| formula | space group | case | theory | remark | result |
|---|---|---|---|---|---|
| CdSiN2 | R-3m | lattice parameters set to CdCN2 values | MACE-MPA-0 (machine-learned potential) | - | elastic constant C11 201.8 GPa; elastic constant C12 138.7 GPa; elastic constant C13 164.8 GPa; elastic constant C33 250.9 GPa; elastic constant C44 -24.94 GPa |
| Ir7Ti5 | P-3m1 | - | SevenNet-l3i5 (machine-learned potential) | - | elastic constant C11 347.0 GPa; elastic constant C12 211.8 GPa; elastic constant C13 171.7 GPa; elastic constant C33 307.1 GPa; elastic constant C44 -8.72 GPa |
| HgNaPS4 | I-4 | - | PET-MAD-S 1.6+D3(BJ) (machine-learned potential) | - | elastic constant C11 31.94 GPa; elastic constant C12 27.61 GPa; elastic constant C13 24.80 GPa; elastic constant C33 28.28 GPa; elastic constant C44 -17.04 GPa |
| ZnCuAgY | F-43m | - | PET-OMat-S (machine-learned potential) | doubtful: the cell is unstable against strain in DFT | elastic constant C11 86.28 GPa; elastic constant C12 74.63 GPa; elastic constant C44 -36.40 GPa |
| YAuTe2 | P-3m1 | - | PBEsol | doubtful: the cell is unstable against strain in DFT | elastic constant C11 86.93 GPa; elastic constant C12 46.56 GPa; elastic constant C13 53.95 GPa; elastic constant C33 112.9 GPa; elastic constant C44 6.07 GPa |
| Ga5InBN7 | R3m | - | PET-OMAD-S (machine-learned potential) | - | elastic constant C11 192.6 GPa; elastic constant C12 229.9 GPa; elastic constant C13 94.12 GPa; elastic constant C33 421.9 GPa; elastic constant C44 76.29 GPa |
| HgNiC4N4S4 | I-4 | - | MACE-MPA-0 (machine-learned potential) | - | elastic constant C11 20.33 GPa; elastic constant C12 -2.18 GPa; elastic constant C13 2.54 GPa; elastic constant C33 6.02 GPa; elastic constant C44 -3.13 GPa |
| In3Ru2Ti3 | P-62m | - | SevenNet-0 (machine-learned potential) | - | elastic constant C11 114.6 GPa; elastic constant C12 114.2 GPa; elastic constant C13 88.65 GPa; elastic constant C33 131.2 GPa; elastic constant C44 23.17 GPa |
| InLaGeN2O2 | P3m1 | lattice parameters set to LaYGeN2O2 values | r2SCAN | - | elastic constant C11 81.48 GPa; elastic constant C12 100.4 GPa; elastic constant C13 67.50 GPa; elastic constant C33 196.6 GPa; elastic constant C44 2.06 GPa |
| PtCo4Ge4 | I4/mmm | - | MACE-MPA-0 (machine-learned potential) | - | elastic constant C11 169.2 GPa; elastic constant C12 91.91 GPa; elastic constant C13 105.6 GPa; elastic constant C33 202.6 GPa; elastic constant C44 -8.79 GPa |
| Pt2CoMgB | P4/mmm | - | r2SCAN | doubtful: the cell is unstable against strain in DFT | elastic constant C11 387.7 GPa; elastic constant C12 104.6 GPa; elastic constant C13 99.98 GPa; elastic constant C33 329.3 GPa; elastic constant C44 65.96 GPa |
| NiPdZr4 | I422 | - | EAM (force field) | - | elastic constant C11 128.4 GPa; elastic constant C12 130.2 GPa; elastic constant C13 102.2 GPa; elastic constant C33 160.3 GPa; elastic constant C44 38.16 GPa |
| Ni3Pd3GeSi5 | P4mm | - | SevenNet-l3i5 (machine-learned potential) | doubtful: it relaxed to a cell whose proportions differ from the given one's by over 8% | elastic constant C11 155.3 GPa; elastic constant C12 159.8 GPa; elastic constant C13 124.7 GPa; elastic constant C33 258.2 GPa; elastic constant C44 40.43 GPa |
| Al3Zn2 | P-3m1 | - | PET-OMAD-S (machine-learned potential) | - | elastic constant C11 69.65 GPa; elastic constant C12 98.38 GPa; elastic constant C13 52.81 GPa; elastic constant C33 86.92 GPa; elastic constant C44 -1.07 GPa |
| SnIn2PtO6 | R3 | - | SevenNet-l3i5 (machine-learned potential) | - | elastic constant C11 20.24 GPa; elastic constant C12 325.1 GPa; elastic constant C13 105.6 GPa; elastic constant C33 140.3 GPa; elastic constant C44 -450.9 GPa |
| Mg2Ta2Sc | I4/mmm | - | SevenNet-0 (machine-learned potential) | - | elastic constant C11 107.0 GPa; elastic constant C12 82.00 GPa; elastic constant C13 74.46 GPa; elastic constant C33 129.4 GPa; elastic constant C44 23.89 GPa |
| ScNaSe2 | P3m1 | - | PET-OMat-S (machine-learned potential) | doubtful: the cell is unstable against strain in DFT | elastic constant C11 73.96 GPa; elastic constant C12 21.74 GPa; elastic constant C13 23.58 GPa; elastic constant C33 80.45 GPa; elastic constant C44 -8.92 GPa |
| Ir2GeB2 | I4/mmm | - | PET-OMAD-S (machine-learned potential) | - | elastic constant C11 219.0 GPa; elastic constant C12 305.4 GPa; elastic constant C13 188.3 GPa; elastic constant C33 358.0 GPa; elastic constant C44 121.7 GPa |
| Pb4BeS3Se2 | I4/mmm | - | PBEsol | doubtful: the cell is unstable against strain in DFT | elastic constant C11 70.56 GPa; elastic constant C12 35.23 GPa; elastic constant C13 4.95 GPa; elastic constant C33 64.33 GPa; elastic constant C44 -5.61 GPa |
| YZn2O6 | P-31m | - | PET-OMat-S (machine-learned potential) | doubtful: it relaxed to a cell whose proportions differ from the given one's by over 8% | elastic constant C11 81.95 GPa; elastic constant C12 145.6 GPa; elastic constant C13 70.91 GPa; elastic constant C33 84.21 GPa; elastic constant C44 42.32 GPa |
| ZnCdSn2Se4 | I-42m | - | PET-OMat-S (machine-learned potential) | - | elastic constant C11 38.64 GPa; elastic constant C12 33.94 GPa; elastic constant C13 37.56 GPa; elastic constant C33 54.78 GPa; elastic constant C44 -33.64 GPa |
| Cd5CaAs4 | P-3m1 | - | PET-MAD-S 1.6 (machine-learned potential) | - | elastic constant C11 85.59 GPa; elastic constant C12 53.13 GPa; elastic constant C13 32.40 GPa; elastic constant C33 88.25 GPa; elastic constant C44 7.17 GPa |
| Li2IrMg | I4/mmm | - | LDA | - | elastic constant C11 96.03 GPa; elastic constant C12 114.7 GPa; elastic constant C13 61.58 GPa; elastic constant C33 61.02 GPa; elastic constant C44 46.73 GPa |
| CoRu3W4 | I4/mmm | - | SevenNet-0 (machine-learned potential) | - | elastic constant C11 282.2 GPa; elastic constant C12 282.3 GPa; elastic constant C13 285.1 GPa; elastic constant C33 377.6 GPa; elastic constant C44 50.28 GPa |